Simulation summary

According to WC, the CaHgI2 (11-20) surface (space group R-3m) (film thickness 6.6 Å) has an electron affinity of 1.84 eV.